First-principles data

When Rb₂MoO₂S₂ [C2/c, No. 15] is calculated with r2SCAN+rVV10, the formation energy per atom is -1.73 eV/atom.
We ran r²SCAN on Ti₆InGa₂ [P4₂/mnm, No. 136] and found that its formation energy per atom is -0.31 eV/atom.